DFT results

tetragonal BePd2S3 in I-4m2 / hybrid DFT (HSE06) / calculated least direct gap 1.98 eV
tetragonal LiSrFe4P4 in P4/mmm / DFT (PBEsol) / lowest optical vibration at Γ 83 cm⁻¹ / highest vibration at Γ, without the longitudinal shift 483 cm⁻¹ / root-mean-square frequency of the vibrations 304 cm⁻¹
CsAc2CuS4 in Cmcm, element: Cu / PBEsol, harmonic / root-mean-square displacement of Cu along one axis at 298 K by PBEsol 0.138 Å
ThZrSn in P4/nmm / DFT (r2SCAN) / density 8.84 g/cm³ / energy above competing phases -7 meV/atom / cohesive energy 5.51 eV/atom / states at Fermi level 0.74 per eV per atom
tetragonal YbNiZnSi2 in I-4m2 / DFT (r2SCAN) / formation energy -0.60 eV/atom
LiGe2S in P-3m1 / hybrid DFT (HSE06) / calculated least direct gap 0.73 eV / density 3.69 g/cm³
RbSeO2F in Cm / hybrid DFT (HSE06) / calculated least direct gap 3.92 eV
ReCu3Al2 in P4/nmm / r2SCAN+rVV10 / formation energy -0.24 eV/atom